MoO2Cl2 adsorbed on a full inhibitor layer of 1-hexyne (bound by BuCCH → C6H9* + ½ H2; 5.9 per nm²), less one molecule per cell, on bare Mo(110) slab (1.54 nm² of surface per supercell) was studied in r2SCAN+rVV10 (remark: it binds more strongly between the inhibitors), where its shortest distance from the molecule's Mo to an inhibitor's H equals 3.01 Å, its z-position of the precursor Mo relative to the top heavy atom of the undisturbed layer equals 0.8 Å and its adsorbate net charge from Bader analysis equals -0.31 e.